Simulation summary

We ran G₀W₀@r2SCAN (with r2SCAN's spin-orbit coupling added) on monoclinic CsSbO2 (No. 15) and found that its calculated least direct gap by G0W0 with spin-orbit coupling is 4.41 eV and its calculated excess of the least direct gap over the band gap by G0W0 with spin-orbit coupling is 0.01 eV.

When trigonal Li2(NH3)2Te (No. 164) is calculated with G₀W₀@r2SCAN (with r2SCAN's spin-orbit coupling added), the calculated least direct gap by G0W0 with spin-orbit coupling is 2.71 eV and the calculated excess of the least direct gap over the band gap by G0W0 with spin-orbit coupling is 0.00 eV.